With HISS, we obtain for an interfacial As dangling bond backed by three Ga, with Cl added, in HfO2/GaAs(110) (1.1 Å into the GaAs from interface 2, the lower (110) face of GaAs against HfO2) (remark: one site in one model; the site was built around H, so may be tight; a lower structure may be missing; the passivant also bonds to other atoms; a nearby site is lower; a lower state of another sort isn't counted; not checked against measurements) a Cl binding energy at fixed charge state q = 0 (free-atom reference, positive = bound) of 2.30 eV.